| formula | system | method | N↑ − N↓ summed over all Ca atoms [electrons] | N↑ − N↓ summed over all F atoms [electrons] | N↑ − N↓ summed over all Ga atoms [electrons] | N↑ − N↓ summed over all N atoms [electrons] |
|---|---|---|---|---|---|---|
| wurtzite gallium(III) nitride | F at an interstitial site next to substitutional Ca on the Ga site, spin-1/2 center with charge -1 and roughly C1 symmetry | r2SCAN on HSE06 geometries | 0.03 | 0.04 | -0.01 | 0.94 |